First-principles data

## ordered Nb₀.₅Ta₀.₅Mo (Fm-3m, cubic)
PET-MAD-S 1.6 (machine-learned potential) results
remark: without LO-TO splitting
highest Γ-point phonon frequency: 204 cm^-1

## wurtzite cadmium selenide (P6₃mc, hexagonal), under 2 GPa
DFT (LDA) results
electron effective mass m*: 0.05 m_e
lab value: CdSe (wurtzite, P63mc) at ambient pressure: electron mass 0.13 m_e (300 K)